compound, symmetry, case, functional, mean distance to the nearest neighbour [Å], distance between the film's outermost nuclei [Å], shortest distance between two atoms [Å]
(110) GaLaSb2 surface, "C222_1, No. 20", 12.8 Å film, PBEsol, 2.847, 12.37, 2.542
(11-20) ordered Hf0.5Zr0.5N surface, "P-6m2, No. 187", 4.7 Å film, PBEsol, 2.100, 3.034, 2.044
(100) MoTi surface, "Cmmm, No. 65", 7.9 Å film, PBE, 2.600, 6.250, 2.544
(110) B2 AlCo surface, -, 6.0 Å film, PBE, 2.441, 4.180, 2.410